Ca4MgTe2S3 [No. 44]; HSE06; theoretical density 3.453 g/cm3; average nearest-neighbor distance ⟨d_NN⟩ 2.842 angstrom; a-axis lattice constant 4.109 angstrom; lattice parameter b 6.024 angstrom; lattice constant c 20.83 angstrom; mean S–neighbor distance (6 nearest neighbors) 2.908 angstrom
kesterite Ag2ZnSnTe4, ε_biax = +1.5% in the (001) plane; r2SCAN; atomic volume 32.5 Å3/atom
NaCl2 [I4/mmm]; MACE-MPA-0 (machine-learned potential); atomic volume 31.3 Å3/atom
SrZnAsI [No. 166]; HSE06+D3 (remark: without LO-TO splitting); highest Γ-point phonon frequency 212 cm^-1
B4NAs3 [No. 38]; HSE03; calculated lowest direct bandgap 0.167 eV
CaCoGeSi2 [I4mm]; LDA; electronic density of states near the Fermi level (within about 0.2 eV) 0.356 states/eV per atom
Sr6Ca2N4Se [No. 160]; r2SCAN; atomic volume 26.8 Å3/atom
KSrMg4 [F-43m]; mBEEF; formation enthalpy 0.06 eV atom⁻¹
La4Sc [No. 166], external pressure of 0.5 GPa; r2SCAN; lowest q = 0 optical phonon frequency ν_opt (minus sign if imaginary) 26.00 cm^-1
rutile-type ZrO2, external pressure of 8 GPa; PBEsol (remark: doubtful: two programs disagree under PBEsol); Tr(κ_L)/3 at 300 K 14.99 W/(m K); phonon thermal conductivity along the c-axis at 300 K 18.01 W/(m K); isotropic average of the lattice thermal conductivity tensor at 300 K in the absence of isotopic disorder 15.14 W/(m K) [experiment: ZrO2 (cubic, Fm-3m) at ambient pressure: thermal conductivity = 2.09 W/(m K) (ceramic, approximate); ZrO2 (phase not stated) at ambient pressure: thermal conductivity = 2.1 W/(m K) (ceramic, 298 K)]
Y2ScRh3Ni3In3 [Imm2], +0.5% biaxial strain in the (010) plane; HSE12s; atomic volume 17.0 Å3/atom
Sr4Ir4TlCdSi2 [No. 107]; PET-OMat-S (machine-learned potential); bulk modulus B 47 GPa
ordered CuIn0.5Ga0.5SeS [No. 42]; r2SCAN; atomic volume 21.4 Å3/atom
LaAgN [No. 129]; PBEsol (remark: without LO-TO splitting); highest Γ-point phonon frequency 422 cm^-1
HfAg [No. 129]; PET-OMAD-S (machine-learned potential); C44 83.52 GPa; ν_VRH 0.306; longitudinal wave speed c_L in a polycrystal 3.926 km/s; transverse acoustic velocity v_T in polycrystalline form 2.077 km/s; Debye temperature Θ_D from the average sound velocity 259.8 K
MoPd [No. 51]; LDA; atomic volume 14.4 Å3/atom